Computed values

MoAl12 in Im-3 / HSE06 / density of states within about 0.4 eV of the Fermi level 0.249 states/eV per atom
Cs2NaYCl6 in Fm-3m, neutral Cl vacancy, 30-atom cell, from the pure elements / MACE-MPA-0 (machine-learned potential) / formation energy 3.6 eV
MgZrIrAl (110) surface in F4̄3m, No. 216, 11.3 Å thick / vdW-DF-cx (remark: doubtful: it includes the strain energy of another functional's geometry) / surface energy 2.0 J/m²
SrGeV₂O₈ in C2/m, No. 12 / BLYP (remark: doubtful: it includes the strain energy of another functional's geometry) / formation energy -2.5 eV per atom
Hf₄ZrS₅Se₅ in Cm, No. 8, atomically thin sheet, thickness of 2 layers / optB88-vdW (remark: doubtful) / ionization energy 6.2 eV
CdZn₂Te₃ in Imm2, No. 44 / HSE06 / computed smallest direct gap 1.851 eV
Nb₃Mo₄ in R3m, No. 160, neutral molybdenum-on-niobium antisite defect (site 3 of 3), 28-atom supercell, Mo-rich conditions / r²SCAN / formation energy -0.2 eV
KScTi₂O₆ (001) surface in C2/c, No. 15, 11.7 Å thick / r²SCAN+D3(BJ)-ATM / electron affinity 2.3 eV
YbAuIn₂ (001) surface in Cmcm, No. 63, 15.0 Å thick / MACE-MPA-0 (machine-learned potential) / surface energy 0.8 J/m²
Ni₂CuIn₂ (112̄0) surface in P3m1, No. 156, 8.4 Å thick / r²SCAN / mean distance to the nearest neighbour 2.491 Å / distance between the film's outermost nuclei 6.989 Å / shortest distance between two atoms 2.440 Å
Fr₂RbNbTe₄ (100) surface in I4̄2m, No. 121, 13.8 Å thick / r²SCAN (remark: doubtful: the cells may differ in a second way, such as a distortion that only some of them made, so their differences needn't come from the stated change) / ionization energy 5.0 eV
PdCuTe₄ in P2/m, No. 10, neutral palladium vacancy, supercell of 24 atoms / HSE12s (remark: doubtful: the cells may differ in a second way, such as a distortion that only some of them made, so their differences needn't come from the stated change) / density of states within about 0.4 eV of the Fermi level 0.386 states/eV per atom
KCaBiI₆ (112̄0) surface in P312, No. 149, 15.8 Å thick / PET-OMAD-S (machine-learned potential) / surface energy 0.2 J/m²
HfGeO4 in P4/nbm / HSE06 / onset of strong absorption (10 per μm) 5.985 eV / reflectance at 589 nm 11.39 % / refractive index at 589 nm 2.018 / extinction coefficient at 589 nm 0.000 / refractive index at 193 nm 2.406 / extinction coefficient at 193 nm 0.151
YFBr₂, neutral yttrium vacancy in a sheet, supercell of 36 atoms / AM05 / net spin moment of the cell 1 μB / largest spin moment on one atom 0.247 μB
Nb₂Ni₃Si (101̄0) surface in P6₃/mmc, No. 194, 12.5 Å thick / r²SCAN / mean distance to the nearest neighbour 2.439 Å / distance between the film's outermost nuclei 11.01 Å / shortest distance between two atoms 2.310 Å
RbKFe₂Se₄ in C2, No. 5 / r²SCAN+rVV10 / largest spin moment on one atom 3.392 μB
Nb₁₄WZn in P4/mmm, No. 123, neutral tungsten-on-niobium antisite defect (site 2 of 5), supercell of 32 atoms / r²SCAN / density of states within about 0.4 eV of the Fermi level 1.008 states/eV per atom
CoGa₄Al in I4/mcm, No. 140, neutral gallium vacancy, supercell of 24 atoms / LDA / density of states within about 0.4 eV of the Fermi level 0.395 states/eV per atom
ZrIr2Si in Cmcm, (001) surface, 13.8 Å film / r²SCAN / density of states within about 0.2 eV of the Fermi level 0.640 states/eV per atom
cadmium indate (CdIn₂O₄) in I4₁/amd, No. 141, titanium substituting for cadmium, 1/4 substitution / r²SCAN / lattice constant a 6.505 Å / lattice constant c 9.249 Å / mean distance from the doped site to its 4 nearest neighbours 1.873 Å / change in volume per atom 0.498 %
Ge₂TeSe₄S₂ in Cm, No. 8 / r²SCAN+rVV10 / density of states within about 0.4 eV of the Fermi level 0.121 states/eV per atom / energy of mixing from Ge2TeSe6 and Ge2TeS6 in the C2/m structure 13.95 meV/atom
NaAgMnTe₂ in P3m1, No. 156, bismuth substituting for tellurium (next to 1 Ag and 3 Mn), 1/12 substitution / r²SCAN (remark: not the ground state) / net spin moment of the cell 29 μB / largest spin moment on one atom 4.536 μB
LaCo₂BP in I4mm, No. 107 / PBEsol / density of states within about 0.4 eV of the Fermi level 0.621 states/eV per atom